* cubic K2TaSbO6 (No. 195): r2SCAN LTC in the direction of easiest heat flow at room temperature from the phonon Boltzmann equation at the r2SCAN level 1.38 W m-1 K-1
* alpha-beryllium hydride (No. 72): r2SCAN LTC in the direction of easiest heat flow at room temperature from the phonon Boltzmann equation at the r2SCAN level 16.98 W m-1 K-1